Q: What does r²SCAN with HSE06 band edges give for a Ni3W gate on amorphous HfO2 (remark: a learned potential made the glass; doubtful)?
A: The p-SBH is 3.621 eV.

Task: estimate the r²SCAN+rVV10 result for B2 YAg(110)/cubic GaN(110).
Answer: shortest interatomic distance across the interface 2.24 Å and interface dipole potential step ΔV -1.13 eV

Q: What does r²SCAN give for crystalline Au3Ta on amorphous HfO2 with 2 O/nm² between them (remark: a learned potential made the glass)?
A: The vacuum work function of the separated metal slab is 5.327 eV and the work per unit area to separate the interface without relaxation is 2.533 J m-2.

Task: estimate the r²SCAN+rVV10 result for PdS2 on WSSe.
Answer: interlayer binding energy 16.72 meV Å⁻², interfacial distance 3.334 Å and potential step due to the interface dipole 0.025 eV

Q: What does r²SCAN+rVV10 with HSE06 band edges give for the cubic ZrO2(110)/monoclinic ScAl3N4(010) [wurtzite (11-20)] heterojunction?
A: The ΔEv (ZrO2 relative to ScAl3N4) is -1.26 eV and the ΔEc (ZrO2 relative to ScAl3N4) is -1.30 eV.

Q: What does r²SCAN give for Pt5Ga3 on CdZnTe2(110)?
A: The interfacial energy per unit area (γ_int) is 0.84 J m-2.

Q: What does r²SCAN with HSE06 band edges give for a crystalline MoYN2 gate on amorphous HfO2, with 7 O/nm² at the interface (remark: a learned potential made the glass; doubtful)?
A: The p-SBH is 3.446 eV.

Task: estimate the r²SCAN+rVV10 with HSE06 band edges result for the ε-ZnO2H2(001)/monoclinic ScNbO4(010) heterojunction.
Answer: ΔEv (ZnO2H2 relative to ScNbO4) 0.21 eV and ΔEc (ZnO2H2 relative to ScNbO4) -0.01 eV

Task: estimate the r²SCAN+rVV10 with HSE06 band edges result for the cubic GaAs(110)/2H-AgAlO2(10-10) heterojunction.
Answer: ΔEv (GaAs relative to AgAlO2) 1.96 eV and ΔEc (GaAs relative to AgAlO2) 0.39 eV

Q: What does r²SCAN+rVV10 give for orthorhombic Cr3C2(001)/orthorhombic Cu3Sn(001)?
A: The interface separation energy is 2.99 J m-2, the shortest interatomic distance across the interface is 2.46 Å and the work function difference (Cr3C2 minus Cu3Sn) is 0.11 eV.

Task: estimate the r²SCAN+rVV10 result for NaCl-type HoS(100)/cubic MgAl2O4(110).
Answer: shortest interatomic distance across the interface 2.16 Å and interface dipole potential step ΔV -0.96 eV

Q: What does r²SCAN give for a crystalline W3MoN4 gate on amorphous Al2O3, with 7 O/nm² at the interface (remark: a learned potential made the glass; this method failed its lab check)?
A: The EWF is 4.738 eV.

Q: What does r²SCAN+rVV10 give for ε-GaSe(0001)/cubic SrTiO3(100)?
A: The interface separation energy is 0.33 J m-2, the shortest interatomic distance across the interface is 3.16 Å and the interface dipole potential step ΔV is -0.13 eV.

Q: What does a dielectric-dependent hybrid + spin-orbit coupling give for the β-Al0.5Ga1.5O3/β-Al0.25In0.25Ga1.5O3 heterojunction on β-Al0.25In0.25Ga1.5O3(−201) (remark: this method failed a lab check: barrier for holes)?
A: The ΔEv (β-Al0.5Ga1.5O3 relative to β-Al0.25In0.25Ga1.5O3) is -0.054 eV.

Q: What does r²SCAN give for Ti3Rh5 on top of AlGaN2(10-10)?
A: The interfacial energy per unit area (γ_int) is 0.78 J m-2.

Task: estimate the r²SCAN+rVV10 result for cubic LaAlO3(110)/rhombohedral Y6WO12(10-11).
Answer: interface separation energy 1.62 J m-2, shortest interatomic distance across the interface 1.76 Å and interface dipole potential step ΔV 0.92 eV

Q: What does r²SCAN with HSE06 band edges give for WSi2 on top of AlGaAs2(001) (remark: this method failed a lab check: a barrier's change between two contacts on one III–V crystal; this method failed a lab check: a barrier's change between two nitrides or other such compounds on Si or Ge)?
A: The n-SBH is 0.92 eV and the p-SBH is 0.82 eV.

Q: What does r²SCAN give for Ti4P3 on top of ZnSe(110)?
A: The interfacial energy per unit area (γ_int) is 0.62 J m-2.

Q: What does dielectric-dependent PBE0 give for amorphous Mg0.8Ga0.2O1.1 on a Si substrate (remark: a learned potential made the glass; this method failed its lab check)?
A: The calculated band-gap energy of the gate insulator is 5.337 eV.

Q: What does r²SCAN+rVV10 give for F-43m GaP(110) on I-42d CuGaS2(110) (remark: this method missed its lab check)?
A: The ΔEc (GaP relative to CuGaS2) is 0.34 eV.

Q: What does r²SCAN+rVV10 with HSE06 band edges give for the tetragonal ZrO2(100)/cubic LaAlO3(110) heterojunction?
A: The ΔEv (ZrO2 relative to LaAlO3) is 0.38 eV and the ΔEc (ZrO2 relative to LaAlO3) is 1.20 eV.

Q: What does r²SCAN+rVV10 with HSE06 band edges give for the cubic VN(100)/hexagonal WSe2(0001) contact (remark: this method failed a lab check: a barrier's change between two metals on one substrate)?
A: The n-SBH is 0.29 eV and the p-SBH is 1.12 eV.

Task: estimate the r²SCAN result for Ca5Au3 on Ge(111).
Answer: interfacial energy per unit area (γ_int) -0.03 J m-2

Task: estimate the r²SCAN+rVV10 result for tetragonal AgIn5Se8(001)/monoclinic Sb2AsS2(20-1).
Answer: interface separation energy 0.41 J m-2, shortest interatomic distance across the interface 2.62 Å and interface dipole potential step ΔV 0.65 eV

Q: What does r²SCAN+rVV10 with HSE06 band edges give for the chalcopyrite CuInTe2(110)/tetragonal CuGaTe2(110) heterojunction (remark: this method missed its lab check)?
A: The ΔEc (CuInTe2 relative to CuGaTe2) is -0.39 eV.

Task: estimate the r²SCAN with HSE06 band edges result for Tm on top of Cd2SeTe(001) (remark: this method failed a lab check: a barrier's change between two contacts on one III–V crystal; this method failed a lab check: a barrier's change between two nitrides or other such compounds on Si or Ge; 4f levels left out).
Answer: n-SBH -0.33 eV and p-SBH 1.43 eV

Q: What does r²SCAN+rVV10 with HSE06 band edges give for the Pb(111)/KBr(001) interface?
A: The n-SBH is 2.58 eV.

Task: estimate the r²SCAN+rVV10 result for TaN(10-10) [P-6m2]/cubic Ir(110).
Answer: interface separation energy 3.32 J m-2, shortest interatomic distance across the interface 2.02 Å and work function difference (TaN minus Ir) 0.33 eV

Task: estimate the r²SCAN result for ZrOs2 on top of GaN(10-10).
Answer: interfacial energy per unit area (γ_int) 1.08 J m-2

Task: estimate the r²SCAN result for Ir on top of GaSb(100).
Answer: interfacial energy per unit area (γ_int) 0.62 J m-2

Q: What does r²SCAN+rVV10 with HSE06 band edges give for P63/mmc InSe(0001) on Cmcm InI(010)?
A: The ΔEv (InSe relative to InI) is -0.95 eV and the ΔEc (InSe relative to InI) is -1.24 eV.

Q: What does r²SCAN+rVV10 with HSE06 band edges give for the hexagonal SrP(10-10)/orthorhombic ScAlN2(010) [wurtzite (10-10)] heterojunction?
A: The ΔEv (SrP relative to ScAlN2) is 1.51 eV and the ΔEc (SrP relative to ScAlN2) is -1.57 eV.